Computed values

r²SCAN+rVV10 predicts that the (001) surface of Ni2Cu3 (space group C2/m) (4.0 Å film) (remark: doubtful) has a density of states within about 0.2 eV of the Fermi level of 1.407 states/eV per atom.
DFT-PBE gives the (100) surface of NbTa (space group Cmmm) (9.8 Å film) a calculated band gap of 0.00 eV.